Calculated properties

crystal, space group, method, theoretical electronic band gap [eV]
Sr5BaS2Se4, C2/m, GW (G₀W₀@PBEsol), 3.4